DFT results

formula & case & theory & remark & result \\
\hline
bare TiO2-terminated tetragonal SrTiO3(001) after adsorption of 5.0 HBr per nm² & in-plane supercell area: 1.21 nm2 & r2SCAN+rVV10 & a rebuilt layer, which a real surface needn't reach & mean Bader charge (added Br bonded to 1 Ti) -0.58 e; mean Br-Ti bond length (added Br bonded to 1 Ti) 2.474 Å \\
initially clean amorphous Al2O3 with 2.7 O atoms per nm² each replaced by 2 Br & in-plane supercell area: 1.11 nm2 & r2SCAN+rVV10 & a rebuilt layer, which a real surface needn't reach; one patch of a glass that a learned potential made & mean Bader charge (added Br bonded to 1 Al) -0.79 e; mean Br-Al bond length (added Br bonded to 1 Al) 2.276 Å \\
diamond(111), with one H on each top C atom, after adsorbing 2.3 O per nm² & in-plane supercell area: 0.88 nm2 & r2SCAN+rVV10 & - & mean Bader charge (added O bonded to 1 C and 1 H) -1.15 e; mean O-C bond length (added O bonded to 1 C and 1 H) 1.439 Å; mean O-H bond length (added O bonded to 1 C and 1 H) 0.967 Å \\
(0001) surface of hexagonal La2O3, initially bare, after adsorbing 5.8 HF per square nanometre & in-plane supercell area: 1.20 nm2 & r2SCAN+rVV10 & a rebuilt layer, which a real surface needn't reach & mean Bader charge (added H bonded to 1 O) 0.53 e; mean H-O bond length (added H bonded to 1 O) 0.961 Å \\
F-covered Rh(111) at a coverage of 16.1 F atoms/nm², starting from the clean surface & in-plane supercell area: 0.75 nm2 & r2SCAN+rVV10 & a rebuilt layer, which a real surface needn't reach; r2SCAN+rVV10's magnetism here may be an artefact & mean Bader charge (added F bonded to 2 Rh) -0.57 e; mean F-Rh bond length (added F bonded to 2 Rh) 2.037 Å \\
GaAs(110) surface carrying 13.3 adsorbed oxygen atoms per nm², with no adsorbates beforehand & in-plane supercell area: 1.35 nm2 & r2SCAN+rVV10 & a rebuilt layer, which a real surface needn't reach & mean Bader charge (added O bonded to 1 As and 1 Ga) -1.26 e; mean O-Ga bond length (added O bonded to 1 As and 1 Ga) 1.825 Å; mean O-As bond length (added O bonded to 1 As and 1 Ga) 1.752 Å \\
monolayer H-terminated Ge(111) (one H per top Ge atom) after adsorbing 4.8 HCl molecules per nm² & in-plane supercell area: 1.25 nm2 & r2SCAN+rVV10 & a rebuilt layer, which a real surface needn't reach & mean Bader charge (added Cl bonded to 1 Ge) -0.56 e; mean Cl-Ge bond length (added Cl bonded to 1 Ge) 2.190 Å \\
otherwise bare anatase TiO2(001) slab carrying 3.1 adsorbed HBr per nm² & in-plane supercell area: 1.28 nm2 & r2SCAN+rVV10 & a rebuilt layer, which a real surface needn't reach; the starting surface has a lower form & mean Bader charge (added H bonded to 1 O) 0.62 e; mean H-O bond length (added H bonded to 1 O) 0.983 Å \\